ωB97M-V/SMD//B3LYP-D4 predicts that Sc(OH)<sub>2</sub>(H<sub>2</sub>O)-NHSc(OH)<sub>2</sub>(H<sub>2</sub>O)(aq) (reactant state, dash marks the bond to be attacked) has a Wiberg bond order between the central Sc and the leaving N of 0.46, an IAO atomic charge at the Sc centre of 1.43 e, an IAO charge on the leaving N of -1.04 e, a HOMO energy level (E<sub>HOMO</sub>) of -10.562 eV and an energy of the lowest unoccupied molecular orbital (which may be diffuse) of 0.489 eV.
ωB97M-V/SMD//B3LYP-D4 gives ScF<sub>2</sub>(H<sub>2</sub>O)-NHSc(OH)<sub>2</sub>(H<sub>2</sub>O) (ScN cluster model) + F⁻ at TS1 of aqueous Sc-N bond cleavage (3 further explicit waters, etchant at 1 mol/L, a path on which the metal first binds the new group; at this point: Sc-F forms) a Wiberg bond order between the central Sc and the leaving N of 0.41, an IAO atomic charge at the Sc centre of 1.43 e, an IAO charge on the leaving N of -1.04 e and a WBI(Sc–F, forming) of 0.13.
ωB97M-V/SMD//B3LYP-D4 gives the intermediate in the aqueous cleavage of the Sc-N bond of ScF2(H2O)-NHSc(OH)2(H2O) (a cluster model of ScN) by HCl (3 further explicit waters, etchant at 1 mol/L, its parts already together, a path on which the metal first binds the new group; at this point: with the bond whole and a new group other than water on the metal) a Wiberg bond order between the central Sc and the leaving N of 0.48, an IAO atomic charge at the Sc centre of 1.31 e, an IAO charge on the leaving N of -1.00 e and a Wiberg index of the Sc–Cl bond just formed of 0.60.
ωB97M-V/SMD//B3LYP-D4 predicts that Sc(OH)F(H<sub>2</sub>O)-NHSc(OH)<sub>2</sub>(H<sub>2</sub>O) (ScN cluster model) + F⁻ at TS1 of aqueous Sc-N bond cleavage (3 further explicit waters, etchant at 1 mol/L, a path on which the metal first binds the new group; at this point: Sc-F forms) has a Wiberg bond order between the central Sc and the leaving N of 0.46, an IAO atomic charge at the Sc centre of 1.36 e, an IAO charge on the leaving N of -1.00 e and a WBI(Sc–F, forming) of 0.13.